DFT results

Cr-Pt compound CrPt5 [Pm, No. 6] / PBEsol / density 19.36 g/cm³ / mean distance to the nearest neighbour 2.673 Å / lattice constant a 2.736 Å / lattice constant b 4.558 Å / lattice constant c 7.199 Å / β of the conventional cell 100.9 °
neodymium iridium arsenide (NdIrAs) [I41md, No. 109] / PBEsol / density 11.11 g/cm³ / mean distance to the nearest neighbour 2.650 Å / lattice constant a 4.042 Å / lattice constant c 15.05 Å / mean distance from the As site to its 3 nearest neighbours 2.425 Å